Simulation summary

| Compound | Space group | Functional | Result |
|---|---|---|---|
| Gd2TeI2 | R-3m | r2SCAN+rVV10 | atomic volume 34.8 Å3/atom |
| NiPt3Al | Cmcm | r²SCAN | d(log moment)/d(log volume) 1.34; bulk modulus of elasticity 229 GPa |
| CrO6VZr | P42nm, #102 | r2SCAN+U | ab-plane hole mass 2.3 m_0; hole effective mass along c 8.6 m_0 |
| Co9FeTa2 | P4/mmm, #123 | r²SCAN | CIELAB lightness L* 83; CIE 1976 a* coordinate 1; yellowness (b*) 1; CIE 1976 a,b chroma 2 |
| Ge3LaZn4 | P4/mmm, #123 | r²SCAN | occupation n_4s per Ge atom 1.6; barycentre of the filled part of the Ge 4s band referenced to the Fermi energy -9.45 eV; occupation n_4p per Ge atom 3.6; barycentre of the filled part of the Ge 4p band referenced to the Fermi energy -3.78 eV |
| NS5Zr4 | C2/m, #12 | r²SCAN | formation energy from the elements -1.79 eV atom⁻¹ |
| Cs2GdNaP2 | Ibam, #72 | r2SCAN+rVV10 | spontaneous magnetization 0.41 T |
| Na3PaHf2Te6 | P-1 | r2SCAN+rVV10 | electronic DOS at the Fermi energy 0.24 per eV per atom |
| CoIr2 | I4/mmm, #139 | r²SCAN | ε_2 at 0.5 eV excluding the intraband (Drude) term 177; ε_2 at 0.75 eV excluding the intraband (Drude) term 132; ε_2 at 1 eV excluding the intraband (Drude) term 85; ε_2 at 1.25 eV excluding the intraband (Drude) term 60; ε_2 at 1.5 eV excluding the intraband (Drude) term 48; ε_2 at 2 eV excluding the intraband (Drude) term 35 |
| TaWMo | Fmm2 | r²SCAN | unscreened Drude plasma frequency ħω_p 7.24 eV; minimum unscreened plasma energy over polarizations 6.89 eV; lowest plasmon frequency 10.61 eV; −ε_1/ε_2 at 633 nm 0.15; opaque-surface solar absorptance α_sol 35 %; T_vis of a 10 nm film 19 % |
| Zr2Zn3 | Cmcm | r²SCAN | electronic DOS at the Fermi energy 0.69 per eV per atom |
| rock-salt CZr | - | r²SCAN | ε_2 at 0.5 eV excluding the intraband (Drude) term 31; ε_2 at 0.75 eV excluding the intraband (Drude) term 32; ε_2 at 1 eV excluding the intraband (Drude) term 25; ε_2 at 1.25 eV excluding the intraband (Drude) term 20; ε_2 at 1.5 eV excluding the intraband (Drude) term 18; ε_2 at 2 eV excluding the intraband (Drude) term 15 |